DFT results

## RuNi<sub>2</sub>NbTa<sub>2</sub>B<sub>4</sub> in Pmm2, no. 25
PBEsol results
volumetric mass density: 11.29 g/cm3
formation energy ΔE<sub>cp</sub> relative to the most competing phases: 53 meV/atom
D(E<sub>F</sub>): 0.54 per eV per atom

## Ti4GaC3 in P63/mmc
r²SCAN results
volumetric mass density: 5.18 g/cm3
formation energy ΔE<sub>cp</sub> relative to the most competing phases: -3 meV/atom
cohesive energy per atom: 6.49 eV per atom
D(E<sub>F</sub>): 0.22 per eV per atom

## W<sub>6</sub>Ta in R-3m, no. 166
r2SCAN+D4 results
volumetric mass density: 18.98 g/cm3
formation energy ΔE<sub>cp</sub> relative to the most competing phases: 2 meV/atom
D(E<sub>F</sub>): 0.35 per eV per atom

## Dy6ReO12 in R-3
r²SCAN results
volumetric mass density: 8.81 g/cm3
formation energy ΔE<sub>cp</sub> relative to the most competing phases: -16 meV/atom

## Sc2ZrRu3 in P4/mmm
r²SCAN results
volumetric mass density: 8.04 g/cm3
formation energy ΔE<sub>cp</sub> relative to the most competing phases: 6 meV/atom
D(E<sub>F</sub>): 0.48 per eV per atom

## AlZnIr<sub>4</sub>Sc<sub>2</sub> in P4/mmm, no. 123
r²SCAN results
volumetric mass density: 13.19 g/cm3
formation energy ΔE<sub>cp</sub> relative to the most competing phases: 23 meV/atom
cohesive energy per atom: 6.09 eV per atom
D(E<sub>F</sub>): 0.34 per eV per atom

## Na2PdH4 in I4/mmm
r2SCAN+rVV10 results
volumetric mass density: 2.93 g/cm3
formation energy ΔE<sub>cp</sub> relative to the most competing phases: -4 meV/atom
cohesive energy per atom: 2.60 eV per atom

## Y<sub>3</sub>CaTe<sub>4</sub> in Pm-3m, no. 221
r2SCAN+rVV10 results
volumetric mass density: 5.77 g/cm3
formation energy ΔE<sub>cp</sub> relative to the most competing phases: 38 meV/atom
cohesive energy per atom: 4.78 eV per atom
D(E<sub>F</sub>): 0.49 per eV per atom

## La3In2Ga3O12 in Ia-3d
r²SCAN results
volumetric mass density: 6.39 g/cm3
formation energy ΔE<sub>cp</sub> relative to the most competing phases: -23 meV/atom
cohesive energy per atom: 5.67 eV per atom

## NbRbSe<sub>2</sub> in P6<sub>3</sub>/mmc, no. 194
r2SCAN+rVV10 results
volumetric mass density: 5.89 g/cm3
formation energy ΔE<sub>cp</sub> relative to the most competing phases: 59 meV/atom
cohesive energy per atom: 4.41 eV per atom

## NiAg<sub>2</sub>La<sub>2</sub>O<sub>4</sub> in P4/mmm, no. 123
r²SCAN results
volumetric mass density: 7.34 g/cm3
formation energy ΔE<sub>cp</sub> relative to the most competing phases: 318 meV/atom
cohesive energy per atom: 5.28 eV per atom
D(E<sub>F</sub>): 0.12 per eV per atom

## NbTiO<sub>4</sub> in Pc, no. 7
r2SCAN+U results
volumetric mass density: 5.03 g/cm3
formation energy ΔE<sub>cp</sub> relative to the most competing phases: -22 meV/atom

## Be<sub>2</sub>LiNaAs<sub>2</sub> in P4/nmm, no. 129
r²SCAN results
volumetric mass density: 3.46 g/cm3
formation energy ΔE<sub>cp</sub> relative to the most competing phases: 18 meV/atom
cohesive energy per atom: 3.20 eV per atom

## SnHgAgBa<sub>4</sub>Sb in R3m, no. 160
r2SCAN+rVV10 results
volumetric mass density: 6.34 g/cm3
cohesive energy per atom: 3.20 eV per atom

## CoKO<sub>2</sub> in P2<sub>1</sub>/c, no. 14
r2SCAN+U+rVV10 results
volumetric mass density: 3.39 g/cm3
formation energy ΔE<sub>cp</sub> relative to the most competing phases: 60 meV/atom
expt.: CoKO2 (tetragonal, P4/nmm): density = 3.65 g/cm³ (powder, directly measured, not X-ray density)

## NbHfBaCsO<sub>6</sub> in F-43m, no. 216
r²SCAN results
volumetric mass density: 7.41 g/cm3
formation energy ΔE<sub>cp</sub> relative to the most competing phases: 93 meV/atom
cohesive energy per atom: 6.36 eV per atom